formula & space group & system & functional & remark & result \\
\hline
ITeZr & Pmmn, No. 59 & - & r2SCAN+rVV10 & - & net magnetic moment 0.0 μB per atom \\
gallium-doped Ge–50% Si alloy grown at 900 °C with a dopant concentration of 10^18.7 cm⁻³ & - & - & VASP (PBEsol) & - & log10 of the holes per cm³ 18.73; supersaturation -0.684 eV \\
BaV2O6 & P-31m & - & r2SCAN+rVV10 & - & density 4.61 g/cm³; energy above competing phases 75 meV/atom; cohesive energy 6.04 eV/atom \\
K4GeO4 & P-1 & - & HSE06 & - & calculated least direct gap 4.60 eV \\
(0001)-oriented AlHfPd₂ surface & P6₃/mmc, No. 194 & - & r²SCAN & - & surface energy 1.8 J/m² \\
PRu₄Si & P2₁/m, No. 11 & - & r²SCAN & - & calculated band gap 0.0 eV \\
(112̄0)-oriented MgPtTb surface & P6̄2m, No. 189 & - & RPBE & - & adsorption energy of C by RPBE 2.40 eV \\
(001)-oriented BrInO surface & P4/nmm, No. 129 & - & band alignment in G0W0 (on r2SCAN's bands) & - & ionisation energy by G0W0 8.92 eV; electron affinity by G0W0 at the most stable face 5.59 eV \\
LiMgPd & P4/nmm & - & r²SCAN & - & net magnetic moment 0.0 μB per atom \\
4H-SiC, doped with 10^18.95 cm⁻³ Al, grown at 1900 °C with anion share 1 & - & - & HSE06 defect energies in mass action & - & log10 of the holes per cm³ 17.78; log10 of the compensating charge per cm³ 14.16; supersaturation -0.798 eV \\
CaNi₄Zn₂ & P4₂/mnm, No. 136 & - & r²SCAN & the magnetic order is undecided & net magnetic moment 0.0 μB per atom \\
Na2SiO2(OH)2 & C2 & - & r²SCAN & - & density 2.52 g/cm³; energy above competing phases 48 meV/atom; cohesive energy 4.55 eV/atom \\
Y3Ga5O12 & Ia-3d & - & mBJ & - & calculated excess of the least direct gap over the band gap in mBJ 0.00 eV \\
GaGe₁₄O₃₂V & Cmmm, No. 65 & - & HSE06 & - & calculated band gap 2.5 eV \\
NbS₈TaW₂ & Pmm2, No. 25 & - & r2SCAN+rVV10 & - & formation energy -1.1 eV per atom \\
Rh3Ni/Ru(0001) at −1.7% strain, 230 °C & - & - & VASP (RPBE) & - & d-band centre -1.86 eV; lowest exchange energy with the second layer 0.28 eV; CO adsorption energy -1.47 eV; C-O stretch of atop CO 2033 cm⁻¹ \\
(112)-oriented BaMg₂Pb₂ surface & I4/mmm, No. 139 & - & r²SCAN & - & surface energy 0.6 J/m² \\
BaMgPt & Pnma, No. 62 & - & r²SCAN & - & formation energy -0.7 eV per atom \\
Cl₁₄Ge₂MgPb & P3̄1c, No. 163 & - & vdW-DF-cx & - & net magnetic moment 0.0 μB per atom \\
Na₄O₇V₂ & C2/c, No. 15 & - & r²SCAN & - & volume 15 Å³ per atom \\
BiOBr2 & I4/mmm & (112) surface & r2SCAN+rVV10 & - & surface energy 0.4 J/m² \\
Li₂S₄SrTi & I4̄2m, No. 121 & - & r²SCAN & - & net magnetic moment 0.0 μB per atom \\
gold deposited at 0.1 monolayers per second on the (100) surface of palladium held at 300 K and −2% strain & - & - & VASP (PBE) & - & terrace barrier 0.552 eV; descent barrier 0.488 eV; log10 of the islands per cm² 12.77; seed left bare at 1 ML 7.49 %; atoms swapped into the seed 0.0 % \\
AlLu₂Ru₂ & C2/c, No. 15 & - & BEEF-vdW & - & net magnetic moment 0.0 μB per atom \\